Computed values

* NO adsorbed on Mo(110) precovered with 1.7 C6H6 per nm², 1.75 nm² cell: r2SCAN+rVV10//rev-vdW-DF2 (remark: the same calculation in rev-vdW-DF2 missed its lab check on clean surfaces; the clean surface's cell may differ in width) change in E_ads with respect to the pristine surface (positive = less strongly bound) -0.17 eV
* SiH₃SiH₂ on iPr-dad-precovered Co/Si-terminated CoSi(100) (0.6 iPr-dad/nm²), 1.56 nm² cell, iPr-dad: 1,4-diisopropyl-1,4-diazabutadiene: RPBE//rev-vdW-DF2 (remark: the same calculation in rev-vdW-DF2 missed its lab check on clean surfaces; the clean surface's cell may differ in width) change in E_ads with respect to the pristine surface (positive = less strongly bound) 0.04 eV
* (CH₃)₂NNH₂ on Ru(0001) with 1.9 chd nm⁻² preadsorbed, 1.59 nm² cell, chd: 1,3-cyclohexadiene: r2SCAN+rVV10//rev-vdW-DF2 (remark: the same calculation in rev-vdW-DF2 missed its lab check on clean surfaces; the clean surface's cell may differ in width) change in E_ads with respect to the pristine surface (positive = less strongly bound) 0.69 eV
* SiH₃SiHSiH₃/Mo₃Si(110) (Si termination, PF₃ precoverage 3.7 nm⁻²), simulation cell of 1.35 nm² in the surface plane: rev-vdW-DF2 (remark: this method missed its lab check on clean surfaces; the layer rearranges into a higher form than its reference, and a lower one may exist; an adsorbate has partly split) change in E_ads with respect to the pristine surface (positive = less strongly bound) 0.91 eV
* AlH(CH₃)₂ adsorbed at Al/Ni-terminated NiAl(110) with 3.0 nm⁻² of pre-adsorbed Me-amd, 1.64 nm² cell, Me-amd: N,N'-dimethylacetamidinate: rev-vdW-DF2 (remark: this method missed its lab check on clean surfaces; the clean surface's cell may differ in width) change in E_ads with respect to the pristine surface (positive = less strongly bound) 0.84 eV
* atomic H adsorbed on Al-terminated θ-CuAl2(001) precovered with 1.1 iPr-amd per nm², 1.83 nm² cell, iPr-amd: N,N'-diisopropylacetamidinate: r2SCAN+rVV10//rev-vdW-DF2 (remark: the same calculation in rev-vdW-DF2 missed its lab check on clean surfaces; the clean surface's cell may differ in width) change in E_ads with respect to the pristine surface (positive = less strongly bound) -0.11 eV
* SiHCl2 adsorbed on Si-terminated CoSi2(111) precovered with 0.7 iPr-dad per nm², 1.49 nm² cell, iPr-dad: 1,4-diisopropyl-1,4-diazabutadiene: r2SCAN+rVV10//rev-vdW-DF2 (remark: the same calculation in rev-vdW-DF2 missed its lab check on clean surfaces; the clean surface's cell may differ in width) change in E_ads with respect to the pristine surface (positive = less strongly bound) -0.26 eV
* Al(CH₃)₃/Al₃Ti(110) (Al termination, CH₃ precoverage 8.6 nm⁻²), simulation cell of 1.4 nm² in the surface plane: rev-vdW-DF2 (remark: this method missed its lab check on clean surfaces; the surface itself rearranges; the layer rearranges into a lower form than its reference; an adsorbed state may be short-lived; it may split as it lands; the layer has a lower arrangement that the search missed; the layer is metastable; it binds differently on the clean surface) change in E_ads with respect to the pristine surface (positive = less strongly bound) 0.48 eV
* SiH₂Cl₂ adsorbed on Ni-terminated δ-Ni₂Si(100) (axes b < a < c) precovered with 5.7 CO per nm², simulation cell of 1.05 nm² in the surface plane: optB88-vdW//rev-vdW-DF2 (remark: the same calculation in rev-vdW-DF2 missed its lab check on clean surfaces; the layer rearranges into a higher form than its reference, and a lower one may exist; an adsorbed state may be short-lived; it may split as it lands) change in E_ads with respect to the pristine surface (positive = less strongly bound) 0.47 eV
* Ru(Me-amd)2(CO)2 adsorbed on Al-terminated RuAl(100) precovered with 22.3 Ru per nm², 1.61 nm² cell, Me-amd: N,N'-dimethylacetamidinate: RPBE//rev-vdW-DF2 (remark: the same calculation in rev-vdW-DF2 missed its lab check on clean surfaces; an adsorbed state may be short-lived; the search may have missed a lower arrangement of the layer; it binds differently on the clean surface) change in E_ads with respect to the pristine surface (positive = less strongly bound) -2.80 eV
* CHOH on EtCp-precovered Rh(111) (1.9 EtCp/nm²), simulation cell of 1.57 nm² in the surface plane: rev-vdW-DF2 (remark: this method missed its lab check on clean surfaces; the clean surface's cell may differ in width) change in E_ads with respect to the pristine surface (positive = less strongly bound) 0.06 eV
* Rh(cyclo[CCHCHCHCH]) adsorbed on Al/Rh-terminated RhAl(110) precovered with 3.0 Cl per nm², simulation cell of 1.01 nm² in the surface plane: r2SCAN+rVV10//rev-vdW-DF2 (remark: the same calculation in rev-vdW-DF2 missed its lab check on clean surfaces; it binds differently on the clean surface) change in E_ads with respect to the pristine surface (positive = less strongly bound) -0.24 eV